Calculated properties

compound & symmetry & system & theory & remark & result \\
\hline
the reaction Mo((CH3)3CN)2(N(CH3)2)2(g) + 12 O2(g) → Mo(s) + 12 CO2(g) + 15 H2(g) + 2 N2(g) & - & - & ωB97M(2) with measured sublimation enthalpies & the same calculation in ωB97M-V missed its lab check & Δ$_{r}$H(298 K) -46.62 eV \\
the aqueous cleavage of the Si-O bond of Si(OSiH3)(OH)2-OSiH3 (a cluster model of SiO2) by water & - & no further explicit waters, etchant at 1 mol/L, associative path & r²SCAN-D4/SMD//B3LYP-D4 & this method missed its lab check & overall free-energy barrier ΔG‡ (25 °C, largest climb from the reactants or any earlier minimum) 133.3 kJ mol⁻¹; log10 of the Eyring rate constant per bond (s⁻¹) in pure water at 25 °C -10.6 \\
W(110) surface, no adsorbates or surface termination groups & - & reaction C5H5* → C5H4* + H* (ligand's decomposition on a metal; following CpH → C5H5* + H), A = 1.13 nm² per surface cell & r²SCAN+rVV10 & - & zero-point energy difference between transition state and initial state -0.19 eV; zero-point vibrational contribution to the energy of reaction -0.13 eV \\
Ag & Fm$\bar{3}$m, cubic & substitutional Ta (Ag site) at the 1/2⟨110⟩ dislocation of edge character, 1/2⟨110⟩(111) slip system, dislocation line along ⟨112⟩, one defect every 9.9 Å along the dislocation & r²SCAN on PBEsol geometries & this method missed its lab check; only the best place tried, as it's hardly bound or is repelled & defect–dislocation binding energy, positive for attraction -0.01 eV \\
amorphous InGaO_x (In/Ga = 3/1) & - & In atom (bonded to 6 O; 2.82 Å from the defect) at interstitial H (charge +1; as a hydroxyl; nearest metals In at 2.4 Å, In at 2.4 Å, In at 2.8 Å, In at 2.9 Å and In at 2.9 Å) & r2SCAN & not checked against measurements; a learned potential made the glass; without the cell's charged background, about 0.2 eV higher per unit of positive charge; with the core hole its sign may differ & In 1s binding energy shift without final-state effects, relative to the In average in the defect-free film 0.27 eV; initial-state contribution to the In 1s binding energy shift, referenced to the same atom with no defect present 0.34 eV \\
Ga$_{2}$O$_{3}$(010) (β phase, bare surface) & - & reaction Ga* + 3 iPrOH(g) → Ga vacancy holding 3 H + Ga(OiPr)3(g) at a top Ga atom (originally bonded to 3 O), surface area of 1.37 nm² per cell & rev-vdW-DF2//r²SCAN+rVV10 & r2SCAN+rVV10 missed its lab check on which materials etch; the surface is metastable, as it has a lower form & overall reaction energy per removed atom -2.02 eV \\
the reaction Pt(cyclo[C(CH2)CHCHCHCH])* → Pt* + cyclo[C(CH2)CHCHCHCH]* on Pt(111) & - & - & harmonic transition-state theory on r²SCAN+rVV10//rev-vdW-DF2 & the same calculation in rev-vdW-DF2 missed its lab check on barriers; an adsorbate's ring lies on the surface, and has nearly left its metal & 200 °C forward rate constant, log10(k/s⁻¹) 8.4; 300 °C forward rate constant, log10(k/s⁻¹) 9.1; 400 °C forward rate constant, log10(k/s⁻¹) 9.6 \\
amorphous SiO$_{2}$ surface with 4.1 OH groups per square nanometer & - & reaction (O)2Si(SiCl3)Cl* + H2O → (O)2Si(SiCl3)(OH)* + HCl (co-reactant's ligand exchange; following O-H* + Si2Cl6 → O-Si(SiCl3)Cl2* + HCl and then O-H* + O-Si(SiCl3)Cl2* → (O)2Si(SiCl3)Cl* + HCl; the grafted Si is bonded to two O of the surface; SiCl3 = trichlorosilyl), in-plane supercell area of 1.45 nm² & HSE06-D3(BJ)//r²SCAN+rVV10 & one patch of a glass that a learned potential made & vacuum-aligned lowest empty level of the slab after reaction and purge of any gaseous product -1.95 eV \\
tetragonal PbTiO3 & P4mm & Pt on Pb's site, in the growth that favours it most, with chemical potentials relative to the elements of 0 eV for Pt and -1.58 eV for Pb & r²SCAN with HSE06 band edges & a lower state may be missing; the defect may not keep this charge in a larger cell; not checked against measurements & E$_{f}$(q = +4, E$_{F}$ = E$_{VBM}$) 1.70 eV \\
monoclinic HfO$_{2}$ & - & Ba$_\text{Hf}$–Ta$_\text{Hf}$ pair, net magnetization 1 μB (q = -2), 2 μB (q = -3) & r2SCAN & the spin is unsure; the pair isn't bound at some charges; one charge would lose its carrier to a band; such energies were too low in their lab check & vertical optical ionization energy, electron to the conduction band, initial charge state -3 0.53 eV \\
S-doped Au Σ5 (210)[001] symmetric tilt grain boundary (fcc) & - & Γ = 1/0.76 atoms/nm² & RPBE & the same calculation in r2SCAN missed its lab check & lowest segregation energy, referenced to a substitutional site in bulk Au (negative values favour segregation) -0.59 eV \\
gallium nitride (GaN) & - & Al$_\text{Ga}$ center, charge 0, C3v symmetry, local vibrational mode: the 2nd highest of 2, in a phonon gap & PBEsol at r²SCAN's lattice & its lab check passed, but had no case like this & harm. freq. 376 cm-1 \\
NH$_{2}$- and NH-covered beta-phase Si$_{3}$N$_{4}$(0001) (6.0 and 6.0 per nm², respectively) & - & N atom (in a molecule with no bond to the surface; bonded to 2 C and Sn; accepting an H bond from N; one of 4 alike) of intact adsorbed Sn(NMe2)4, at a coverage of 0.67/nm² & r²SCAN+rVV10 & - & interatomic distance between bonded N and C atoms 1.45 Å; interatomic distance between bonded N and Sn atoms 2.02 Å; accepted H-bond length (H···acceptor, N donor) 2.18 Å; vertical distance above the highest heavy atom of the adsorbate-free surface 2.9 Å \\
surface step Ir(acac)(CO)$_{2}$* → Ir(acac)(CO)* + CO* on B-precovered Ir(211) (2.2 B/nm²) & - & 1.82 nm² cell, acac: acetylacetonate & optB88-vdW//rev-vdW-DF2 & the same calculation in rev-vdW-DF2 missed its lab check on clean surfaces' barriers; it binds differently on the clean surface & difference in gas-referenced transition-state energy between the covered and clean surfaces (covered − clean) 0.90 eV \\
amorphous InGaO_x (In/Ga = 1/1) & - & Ga atom (bonded to 4 O; 3.81 Å from the defect) at an O vacancy (charge 0; the missing O was bonded to 2 In and 1 Ga; nearest metals Ga at 1.6 Å, In at 2.0 Å, In at 2.3 Å, In at 3.6 Å and In at 3.7 Å) & LAK on r²SCAN geometries & such values missed their lab check; a learned potential made the glass; the sign means little, as η is near 1 & NQCC C_Q for Ga-71 -18.4 MHz \\
Ru interstitial in a-CaMgSi$_{2}$O$_{6}$ & - & charge q = +3, E$_{F}$ − E$_{VBM}$ = E$_{g}$/2, mean of the per-cell minimum-energy sites & r²SCAN+rVV10 on r²SCAN geometries & not checked against measurements; a learned potential made the glass & solution energy relative to bulk Ru 3.91 eV; incorporation energy relative to an isolated Ru atom -2.76 eV \\
Janus monolayer Si$_{2}$STe of SnS type with Si–S in the top sublayer and Si–Te in the bottom sublayer & - & with the polar displacement along the diagonal, on its own relaxed lattice & r²SCAN+rVV10 & not checked against measurements; the gap closes away from the polar form, so it's sensitive to the k-mesh & E$_{tot}$ w.r.t. the polar form 114.37 meV per 4-atom cell \\
a shorted capacitor of wurtzite Al0.67Sc0.33N (0001) between Mo(110) electrodes & - & 8 cation planes thick, ordered alloy with zigzag chains of the rarer cation, bcc Mo strained to fit the film, single domain, with Ti in place of the metal of the electrode's first plane at its top interface, at the bottom electrode & r²SCAN+rVV10 & this method missed its lab check; an interface reacted; includes any change in the interface's bonding & ΔΦ$_{B}$ for electrons (P away from electrode − P toward electrode) -0.42 eV; effective screening length of the electrodes -0.017 Å \\
Ta(110) (clean surface) & - & ordered monolayer of the phosphonic acid C6H2F5O3P (R-PO(OH)2 → RPO3H* + ½ H2, R = pentafluorophenyl), 3.72 × 10¹⁴ molecules/cm², 2 per cell & rev-vdW-DF2 & this kind of calculation missed its lab check; such tilts were far too large & average inclination of the tails to the substrate normal 21.5 ° \\
amorphous InZnO_x (In/Zn = 2/1) & - & In atom (neighbours O at 2.05, 2.16, 2.16, 2.19 and 2.25 Å; nearest metal In at 3.02 Å; 2.42 Å from the defect) at an O vacancy (charge +2; the missing O was bonded to 2 In and 2 Zn; nearest metals Zn at 2.0 Å, In at 2.2 Å, Zn at 2.3 Å, In at 2.4 Å and In at 3.6 Å) & LAK ΔSCF on r²SCAN geometries & not checked against measurements; a learned potential made the glass; includes a lasting rearrangement of the glass; without the cell's charged background, about 0.2 eV higher per unit of positive charge & In 3d chemical shift in binding energy, referenced to the average of all In sites in the defect-free film 0.47 eV \\
clean Si(001)-2×1, calculated in a cell of four dimers & - & neutral Ga atom on Si's site, 1.18 nm² cell & rev-vdW-DF2//r²SCAN+rVV10 & r2SCAN+rVV10 missed its lab check; includes a rearrangement of the surface; may include the trapping of the dopant's carrier & segregation energy from the ninth to the second atomic layer, negative if favourable -0.38 eV \\
InGaZnO$_{4}$ quenched into the amorphous state at 270 K ps⁻¹ & - & In atom (bonded to 5 O; 3.35 Å from the defect) (the higher in coupling of 2 such) at an O vacancy with one H 4.6 Å away (charge +1; as H on metal; the missing O was bonded to 1 In and 3 Zn; the metals nearest to the vacant site are Zn at 1.9 Å, Zn at 2.3 Å, In at 2.6 Å, Zn at 2.9 Å and Ga at 3.2 Å) & r2SCAN & such values missed their lab check, which had only other elements; a learned potential made the glass; includes a lasting rearrangement of the glass & ¹¹⁵In NQCC (C_Q) 294 MHz; asymmetry parameter η of the electric field gradient tensor 0.29 \\
HfO$_{2}$:Er (Pca2₁, 6.25% cation-site substitution, 1.56% of O sites vacant for charge balance) & - & (111) film, 0% biaxial strain, Hf$_{30}$Er$_{2}$O$_{63}$ SQS cell, homogeneous polarization switching via Pbcm with O crossing the cation planes & r²SCAN+rVV10 & not checked against measurements & energy barrier for polarization reversal 165.8 meV per formula unit; energy of the switched state referenced to the as-built state, dopants staying on the same sites 3.0 meV per formula unit; half the switched polarization along c 67.3 μC/cm²; out-of-plane spontaneous polarization 39.1 μC/cm² \\
CuCl$_{2}$ (001) surface & - & reaction Cu* + 2 Cl* + Hacnac(g) → Cu vacancy + CuCl(acnac)(g) + HCl(g) (acnac = 4-iminopent-2-en-2-olate) at a top Cu atom (originally bonded to 4 Cl), surface area of 1.67 nm² per cell & r²SCAN+rVV10 & this method missed its lab check on which materials etch; a lower magnetic state may exist & overall reaction energy per removed atom 3.00 eV \\
H interstitial near the a-SiO$_{2}$/β-Ga$_{2}$O$_{3}$($\bar{2}$01) interface & - & within amorphous SiO$_{2}$, 1.6 Å off interface 2, attached to 1 O in charge state q = +1, to 1 Ga in charge state q = -1 & HSE06 & one site in one model; shallow levels aren't counted; its depth differs with its charge & stable charge state at E$_{F}$ = VBM of β-Ga$_{2}$O$_{3}$ 1 e; stable defect charge with Fermi energy at the conduction band bottom of β-Ga$_{2}$O$_{3}$ -1 e \\
Si(111) with a full monolayer of atomic H in atop positions & - & ordered monolayer of the alkene C9H10 (Si-H* + R-CH=CH2 → Si-CH2CH2R*, R = benzyl), 5.21 × 10¹⁴ molecules/cm², 2 per cell & rev-vdW-DF2 & - & ⟨N$_{bonds}$⟩ (molecule–surface) 1 per molecule; mean d(C_mol–Si_surf) 1.92 Å \\
gaseous LaCp2(SiH3) & - & name: bis(cyclopentadienyl)(silyl)lanthanum & ωB97M-V without VV10//ωB97X-D3(BJ) & not checked against measurements & static electronic polarizability (α$_{xx}$ + α$_{yy}$ + α$_{zz}$)/3 27.8 Å³ \\
Si0.5Ge0.5(100)-(2×1), with one H on each dimer atom & - & F atom (in F5W; bonded to W; one of 5 alike) of the adsorbed product of the step Si-H* + WF6 → Si-WF5* + HF, coverage 0.82 per nm² & r²SCAN on r²SCAN+rVV10 geometries & one random arrangement of the alloy; the product may have lower forms; less sure, as electrons probably drifted into a level that the hole pulls down & Bader charge of F with the core hole (hole charge included) 0.03 e; gain in QTAIM electron population of the adsorbate due to the core hole (exaggerates the charge transfer) 0.51 \\
ionizing collision of an electron with a free GeF$_{4}$(PH$_{3}$) molecule producing GeF$_{3}$(PH$_{3}$) + F⁺ + 2e & - & - & CCSD(T)//ωB97X-D3(BJ) & not checked against measurements & thermochemical threshold at 0 K 22.56 eV \\
gaseous SnCl3(NEt2) & - & name: trichloro(diethylamido)tin & G0W0@ωB97X-D3(BJ)//ωB97X-D3(BJ) & not checked against measurements & E$_{B}$ of occupied level 8 (numbered from the HOMO, degenerate levels grouped) 13.6 eV; E$_{B}$ of occupied level 9 (numbered from the HOMO, degenerate levels grouped) 13.6 eV; E$_{B}$ of occupied level 10 (numbered from the HOMO, degenerate levels grouped) 14.1 eV; E$_{B}$ of occupied level 11 (numbered from the HOMO, degenerate levels grouped) 14.8 eV; E$_{B}$ of occupied level 12 (numbered from the HOMO, degenerate levels grouped) 16.0 eV; E$_{B}$ of occupied level 13 (numbered from the HOMO, degenerate levels grouped) 16.3 eV \\
the gas-phase dissociative electron attachment e⁻ + SbMe2(NHtBu) → SbMe(NHtBu)⁻ + CH3 & - & - & CCSD(T)//ωB97X-D3(BJ) & not checked against measurements & thermochemical threshold at 0 K 1.45 eV \\
substrate-free ultrathin film of anatase-type TiO$_{2}$ (parent space group I41/amd, (101) orientation, 6 cation layers) & - & (2×1) surface supercell, unpassivated, 1 La_Ti + 1 F_O per 39 Å², dopants in the central layers & r²SCAN+rVV10 & not checked against measurements; the k-mesh can miss a band edge & depth of the valence band maximum below the higher of the two surface vacuum levels 7.61 eV; ionisation energy on the lower-vacuum-level side 7.56 eV; χ (face with higher E$_{vac}$) 4.94 eV; EA (lower-vacuum-level face) 4.89 eV; theoretical energy band gap (counting any surface states) 2.67 eV \\